First-principles data

Within HSE06 hybrid DFT, Ba2CaSeO6 (Fm-3m) is found to have an electronic contribution to the dielectric constant of 3.70, a refractive index of 1.92, an optical anisotropy Δn of 0.000, an electronic zero-frequency reflectivity R(0) of 0.100 and an electronic polarizability volume of 15.6 Å³ per formula unit.
Within r²SCAN and HSE06, Gd4Zr3O12 (P1) is found to have an electronic contribution to the dielectric constant of 4.12, an ε_ionic of 17.8, a refractive index of 2.03, an optical anisotropy Δn of 0.039, an electronic zero-frequency reflectivity R(0) of 0.115 and an electronic polarizability volume of 31.2 Å³ per formula unit.
barytocalcite BaCa(CO3)2 was studied in HSE06 hybrid DFT, where its electronic contribution to the dielectric constant equals 2.65, its refractive index equals 1.63, its optical anisotropy Δn equals 0.154, its electronic zero-frequency reflectivity R(0) equals 0.057 and its electronic polarizability volume equals 11.3 Å³ per formula unit. Experimentally, BaCa(CO3)2 (P21/m) has a refractive index of 1.525 (barytocalcite, at 589 nm, least principal value).
Within r²SCAN+U, O3-NaCoO2 (R-3m) is found to have an electronic contribution to the dielectric constant of 4.88, an ε_ionic of 2.94, a refractive index of 2.21, an optical anisotropy Δn of 0.585, an electronic zero-frequency reflectivity R(0) of 0.142 and an electronic polarizability volume of 5.01 Å³ per formula unit.